Calculated properties

gaseous IrCp(PH3), name: (cyclopentadienyl)(phosphine)iridium by binary-encounter-Bethe (BEB) theory on G0W0 levels//ωB97X-D3(BJ) (remark: not checked against measurements) → Maxwellian electron-impact ionization rate coefficient at Te = 2 eV 2.6e-15 m³/s, Maxwellian electron-impact ionization rate coefficient at Te = 3 eV 1.3e-14 m³/s, Maxwellian electron-impact ionization rate coefficient at Te = 5 eV 5.8e-14 m³/s, Maxwellian electron-impact ionization rate coefficient at Te = 10 eV 2.3e-13 m³/s